C3 Ge2 Pb1 (space group P3m1) by rev-vdW-DF2 => cell parameter a 2.998 Å, c 11.14 Å, density ρ 7.439 g/cc, average nearest-neighbor distance ⟨d$_{NN}$⟩ 1.962 Å, average interlayer distance d 11.14 Å
Cs2CoNiCl6 (space group P-3m1) by HSE06 => magnetic moment 0.50 μ_B/atom
Al1 Ga1 In2 Sb4 (space group Pmm2) by PBE => E$_f$ -0.14 eV atom⁻¹
ordered Sn$_{0.5}$Ge$_{2.5}$N$_4$ (space group F$\bar{4}$3m), neutral Ge-on-N antisite defect (next to 3 Ge and 1 Sn), 28-atom cell, from the pure elements by MACE-MPA-0 (machine-learned potential) => formation enthalpy 5.71 eV
Nb1 S1 Se1, neutral S-on-Se antisite defect in a sheet, 36-atom cell by PBEsol => distance between the outermost atomic planes 3.308 Å, avg. 1NN radial relaxation around the defect (+ outward, − inward) -0.028 Å, largest displacement of a host atom 0.068 Å
ScBSe3 (space group I-4m2) by PBEsol => cell volume per atom 19.9 Å³ per atom
Cs1 O6 Os2 (space group I4$_1$/amd) by r2SCAN => DOS within ~0.4 eV of E$_F$ 0.578 states/eV per atom
RuPb2 (space group P42/mnm), (100) surface, 16.8 Å film by r²SCAN+SOC (remark: doubtful) => DOS within ~0.2 eV of E$_F$ 0.348 states/eV per atom
Nb1 O4 V1 (space group I$\bar{4}$m2) by SevenNet-l3i5 (machine-learned potential) => cell volume per atom 12.9 Å³ per atom
Mo2 S5 Se3 W2, I atom occupying a Se lattice site (site 2 of 3) in a sheet, 16.7% I by r2SCAN (remark: doubtful) => electron affinity χ 3.66 eV
Li4TiO4 (space group Cmcm), Sc substituting for Ti, 1 in 4 by AM05 => total spin magnetic moment of the cell 1 μ_B, largest local spin magnetic moment μ$_{spin}$ 0.186 μ_B
C49 TiSi2 (space group Cmcm), neutral Si-on-Ti antisite, 30-atom cell by r2SCAN => avg. 1NN radial relaxation around the defect (+ outward, − inward) -0.003 Å, largest displacement of a host atom 0.089 Å
Hf1 Si6 Ta2 (space group C222), (001) surface, 19.9 Å film by r2SCAN => specific surface energy 2.51 J/m2
Cu1 Li2 O8 W2 (space group P$\bar{1}$), N atom occupying an O lattice site (next to 1 Li and 1 W), 12.5% N by PBE => cell parameter a 5.179 Å, unit-cell parameter b 5.387 Å, c 5.897 Å, average bond length at the dopant site (2 nearest neighbors) 1.937 Å, volumetric strain based on volume per atom -0.380 %
C1 Cs1 N1 (space group Amm2), (010) surface, 17.2 Å film by PBEsol => specific surface energy 0.13 J/m2
Al6 Co1 Ni3 Ru2 (space group Cmmm), neutral Al-on-Ni antisite defect (8-fold site), 36-atom cell by PBE => DOS within ~0.4 eV of E$_F$ 0.450 states/eV per atom
ordered Mg$_{0.25}$Zn$_{0.75}$S (space group Pmn2$_1$), (100) surface, 3.8 Å film by SevenNet-0 (machine-learned potential) => specific surface energy 0.36 J/m2
1T-NiTe$_2$ (space group P$\bar{3}$m1), neutral Ni-on-Te antisite defect, 27-atom cell, Ni-rich by PW91 (remark: doubtful: it includes the strain energy of another functional's geometry) => formation enthalpy 1.73 eV
layered hexagonal AlN by PBE => cell parameter a 3.316 Å, c 4.200 Å
β-LiAg (space group Pm$\bar{3}$m), (110) surface, 17.6 Å film by LDA (VWN) (remark: doubtful) => DOS within ~0.2 eV of E$_F$ 0.331 states/eV per atom
LiGaAsI (space group R3m), (11-20) surface, 12.4 Å film by LDA (remark: doubtful: it includes the strain energy of another functional's geometry) => specific surface energy 0.48 J/m2
B1 N2 Sc1 (space group C2/m), (110) surface, 7.8 Å film by PBE => specific surface energy 0.05 J/m2
D03 Fe$_3$Si, (110) surface, 5.9 Å film by WC (remark: doubtful: it includes the strain energy of another functional's geometry) => specific surface energy 2.71 J/m2
Mo2 Si6 W1 (space group C222) by r²SCAN+rVV10+SOC (remark: doubtful: it includes the strain energy of another functional's geometry) => E$_f$ -0.39 eV atom⁻¹
HfZrS4 (space group P-3m1), P substituting for S (next to 3 Hf), under +1.5% of biaxial strain in the (0001) plane, 1 in 16 by HSE06 (remark: doubtful) => total spin magnetic moment of the cell 0.500 μ_B, largest local spin magnetic moment μ$_{spin}$ 0.123 μ_B
ordered Sn$_{0.375}$Si$_{0.125}$Ge$_{0.5}$ (space group Cm), neutral Sn vacancy (site 2 of 3), 32-atom cell, from the pure elements by r2SCAN => formation enthalpy 1.99 eV
TiMoS3Se (space group P3m1), neutral Se-on-S antisite (site 1 of 6), 36-atom cell by GFN1-xTB (tight binding) (remark: doubtful: it relaxed to a cell whose proportions differ from the given one's by over 8%) => DOS within ~0.4 eV of E$_F$ 0.438 states/eV per atom
ScInGe2O7 (space group C2) by LDA (remark: doubtful: it includes the strain energy of another functional's geometry) => E$_f$ -2.39 eV atom⁻¹
Cu3 In2 O6 Sc1 (space group C2/m), (010) surface, 14.8 Å film by PBEsol => electron affinity χ 3.70 eV
Ge5 Si1 W3 (space group Fmm2), (010) surface, 7.1 Å film by PBE => DOS within ~0.2 eV of E$_F$ 0.661 states/eV per atom
Nb1 Si2 Ti1 (space group Cmmm), (010) surface, 4.5 Å film by WC (remark: doubtful: it includes the strain energy of another functional's geometry) => specific surface energy 1.42 J/m2
Bi1 Sb1 Sn1 Te4 (space group P2$_1$/m) by rev-vdW-DF2 => E$_f$ -0.21 eV atom⁻¹